Simulation summary

## vertically stacked bilayer of ZrSSe over ZrSe₂ (ZrSSe ordered S-Zr-Se from below) at the midway point between AbC AbC and AbC BcA stacking, atomic planes listed from the bottom, A/B/C for anions, layers strained to share one in-plane unit cell
HSE06-D3(BJ) on r2SCAN+rVV10 geometries results
remark: not checked against measurements; sensitive to the layer spacing, which this method didn't relax
stacking energy relative to AbC AbC: 40.34 meV per unit cell

## chd adsorbed on Mo(110) precovered with 10.7 F per nm², 1.12 nm² cell, chd: 1,3-cyclohexadiene
optB88-vdW//rev-vdW-DF2 results
remark: the same calculation in rev-vdW-DF2 missed its lab check on clean surfaces; the layer rearranges into a higher form than its reference, and a lower one may exist; the layer has a lower arrangement that the search missed
adsorption energy, with more negative values meaning stronger binding: -2.05 eV
weakening of adsorption relative to the clean surface (positive if weaker): 0.39 eV

## a-Al₂O₃ on a-In₃GaZn₂O₈, O atom (bonded to 1 Al at 1.73 Å, 1 Zn at 1.94 Å and 1 In at 2.06 Å; 2.8 Å from the defect's centre; 0.2 Å into the amorphous In3GaZn2O8 from the interface) at an O vacancy with added H (charge +1; 0.8 Å into the amorphous In3GaZn2O8 from the interface) in a stack
HSE06 ΔSCF results
remark: atoms' shifts narrowly missed their lab check; one small model of the interface
ΔEB(O 1s) relative to the same atom in the defect-free system: 0.14 eV

## diamond-cubic Ge (space group Fd-3m), In on Ge's site next to S on Ge's site, at the measured lattice, charge +1, atom: Ge with 3 Ge at 2.45 to 2.47 Å and 1 S at 2.47 Å, 2.5 Å from the defect
DFT (r2SCAN) results
ground-state q_Bader(Ge): 0.23 e
Δq_Bader(Ge) relative to the pristine bulk: 0.23 e